Calculated properties

Within PET-MAD-S 1.6 (machine-learned potential), Hg3SeTe2 [P3m1] (remark: without LO-TO splitting) is found to have a highest Γ-point phonon frequency of 158 1/cm.

Within GFN1-xTB (tight binding), a freestanding sheet of ordered W0.5Mo0.5Se2 (uniaxial strain ε_xx = +1.6%, x ∥ shortest lattice vector) (remark: without LO-TO splitting) is found to have a highest Γ-point phonon frequency of 306 1/cm.

LaB2 [P6/mmm] (-1.5% biaxial strain in the (11-20) plane) was studied in DFT-PBE (remark: without LO-TO splitting), where its highest Γ-point phonon frequency equals 600 1/cm.

Within DFT (LDA), a freestanding sheet of Bi2Te3 (under an in-plane biaxial strain of +2.25%) (remark: without LO-TO splitting) is found to have a highest Γ-point phonon frequency of 146 1/cm.